Computed values

IGZO (InGaZnO₄) in P2/m, defect pair of zinc-site lithium and zinc-site magnesium, Ga and Zn ordered in rows, charge 0, spin 1/2, about C1 symmetry, nucleus: Zn with 4 O at 1.97 to 2.03 Å, 2.03 Å from the atom with the most spin by r2SCAN on HSE06 geometries => eQV_zz/h (⁶⁷Zn) 12.1 MHz, net spin within the atom's Voronoi cell 0.004 electrons
zinc(II) oxide (ZnO), defect pair of zinc-site silver and zinc-site lithium, charge 0, spin 1, about Cs symmetry, nucleus: Zn with 4 O at 1.96 to 1.98 Å, 3.28 Å from the atom with the most spin, mean of 2 alike by HSE => eQV_zz/h (⁶⁷Zn) 6.15 MHz, nuclear quadrupole coupling asymmetry η 0.89, net spin within the atom's Voronoi cell 0.004 electrons, integrated s spin density inside the atomic PAW sphere -0.003 electrons, atomic p spin population ρp (PAW sphere) -0.003 electrons, atomic d spin population ρd (PAW sphere) 0.011 electrons
β-Ga2O3 in C2/m, Cl on O's site next to Zn on Ga's site, charge +1, spin 1/2, on the Ga site with 4 O at a mean 1.84 Å and the O site with 3 Ga at a mean 1.91 Å, about C1 symmetry, nucleus: Zn with 3 O at 1.84 to 1.93 Å and 1 Cl at 2.31 Å, part of the defect, 1.93 Å from the atom with the most spin by PBEsol on HSE06 geometries => eQV_zz/h (⁶⁷Zn) 39.2 MHz, net spin within the atom's Voronoi cell 0.007 electrons